Computed values

Calculations on orthorhombic Zr6Ta2O17 in Ima2 with DFT-HSE06 yield a calculated E_g^dir of 4.32 eV.
Calculations on monoclinic Na3Se4 in Pm with r²SCAN+rVV10 yield a heat of formation of -0.83 eV/atom.
Calculations on the (11-20) surface of KGaAl2SnP4 in P63mc with r²SCAN+rVV10 yield a specific surface energy of 1.02 J m-2.
Calculations on monoclinic YZr2Pt2AuSb4 in Cc with DFT-r2SCAN yield a G of 47 GPa and a Young's modulus of elasticity of 124 GPa.
Calculations on SnO2 in P42/mnm (temperature: 300) with Boltzmann equation in PET-MAD, on a structure that the potential relaxed and DFT didn't yield an average phonon thermal conductivity at 300 K from Boltzmann transport with an ML potential of 44.96 W/mK, a lattice thermal conductivity (LTC) along the highest-LTC direction, MLFF-based BTE, 300 K of 59.67 W/mK, a phonon thermal conductivity κ_ph in the direction where it is lowest, from the Boltzmann equation with an ML potential at 300 K of 37.61 W/mK, a κ_ph anisotropy ratio (max/min, 300 K, MLFF + BTE) of 1.59, a direction-averaged LTC in the isotopically pure limit at 300 K (MLP-based phonon BTE) of 47.68 W/mK and an average phonon linewidth as a percentage of frequency at 300 K from a BTE calculation with a machine learning potential (MLP) of 0.67 %. Measurements on SnO2 (P42/mnm) find a thermal conductivity of 0.311 W/(cm K) (ceramic, 315 K, 98 wt% SnO2, bulk density 6.5 g/cm3).
With DFT-r2SCAN, we obtain for TlCuHfS3 in Pnma a phonon mean-free-path at a normalised accumulated thermal conductivity of 0.5 at 300 K (Peierls–Boltzmann equation, r²SCAN) of 5.7 nm, an isotopically pure average lattice thermal conductivity at 300 K (r2SCAN, BTE) of 0.94 W/mK and a proportion of heat-carrying phonon scattering due to four-phonon interactions in an r2SCAN BTE calculation at 300 K of 19.0 %.
Calculations on SrZnBiH in P3m1 with DFT-HSE06 yield a calculated energy band gap of 1.07 eV.
With r²SCAN+rVV10, we obtain for Cs2TeI6 in Fm-3m a heat of formation of -0.95 eV/atom.
Calculations on orthorhombic Zr2TiS3Cl3 in Pmmn with r²SCAN+rVV10 yield a G of 28 GPa and a Young's modulus of elasticity of 67 GPa.
With DFT-r2SCAN, we obtain for tetragonal Ba3Ti3H2O7 in P4/mmm a mass density of 5.73 g/cm^3, a formation energy with respect to competing phases of -7 meV per atom, an E_coh of 5.77 eV/atom and a DOS at the Fermi level of 0.14 per eV per atom.
With r²SCAN+U, we obtain for monoclinic Li2VO3 in C2/m a G of 77 GPa and a Young's modulus of elasticity of 189 GPa.
With DFT-HSE06, we obtain for monoclinic Ca2CdO2Cl2 in C2/m a cell volume per atom of 20.2 Å³ per atom.
Calculations on the (111) surface of L12 ZrPt3 in Pm-3m with r²SCAN+rVV10 yield a workfunction of 5.12 eV.
With DFT-r2SCAN, we obtain for monoclinic Hf3Ti2TaN6 in C2/m a heat of formation of -1.75 eV/atom.
With r²SCAN+U, we obtain for orthorhombic K2FeO4 (potassium ferrate) in Pnma (remark: the magnetic order is undecided) a max. atomic moment of 1.42 μ_B, a μ_0M_s of 0.00 T and an energy advantage of parallel spin alignment over the best alternative arrangement of -1 meV per magnetic atom.
Calculations on W3O5(PO4)2 in P21/c with r²SCAN+rVV10 yield a G of 72 GPa and a Young's modulus of elasticity of 165 GPa.
With r²SCAN+rVV10, we obtain for orthorhombic CsKGa2O4 in Pbca a heat of formation of -2.04 eV/atom.
Calculations on orthorhombic MgSb2O in Pmna with DFT-r2SCAN yield a mass density of 5.77 g/cm^3, a formation energy with respect to competing phases of 154 meV per atom, an E_coh of 3.74 eV/atom and a DOS at the Fermi level of 0.07 per eV per atom.
With DFT-r2SCAN, we obtain for MnNiAl2 in Fm-3m (no spin) a cell volume per atom of 11.8 Å³ per atom.
Calculations on SrLaC4 in I41/amd with DFT-r2SCAN yield a width of the transparency window above the lowest plasmon of 0.64 eV, a hyperbolic window width ΔE of 0.17 eV, a C* of 40, a color coordinate L* of 42, an a* (+ red, − green) of 37 and a b* value of 14.
With the Boltzmann equation for a metal (on r²SCAN's electron-phonon coupling, with PBEsol's spin-orbit correction), we obtain for hexagonal Ti2SnB in P63/mmc (spin-orbit: if heavy) a phonon-limited electrical resistivity at 300 K of 14.09 μΩ-cm, a phonon-limited resistivity at 300 K along the most conductive direction (r2SCAN, with any spin-orbit correction) of 10.91 μΩ-cm, a resistivity along the most resistive direction divided by that along the least resistive (r²SCAN, any spin-orbit correction included) of 3.10, an electronic mean free path ℓ at T = 300 K from r²SCAN, with any spin–orbit coupling correction included of 12.5 nm, a τ_Drude (300 K, r2SCAN, SOC-corrected where applicable) of 22.6 fs and a r2SCAN resistivity of a square wire of width 8 nm at 300 K, including any spin-orbit correction of 22.2 μΩ-cm.
With HSE06, with r²SCAN's spin-orbit correction, we obtain for monoclinic CaMgSnO4 in P21/c (wavelength: 193, thickness: 2000, diameter: 80, bias: 5, gap: HSE06, bands: semilocal) a calculated bandgap of the photodiode absorber of 4.51 eV.
Calculations on monoclinic HfTiNb4O8N4 in C2/m with Meep, on r²SCAN with the gap of HSE06 yield a flat-lens zone efficiency at λ = 532 nm of 66 %.
Calculations on tetragonal Cu2MoO4 in I41/a with r²SCAN+U yield a mass density of 3.80 g/cm^3 and a formation energy with respect to competing phases of 127 meV per atom.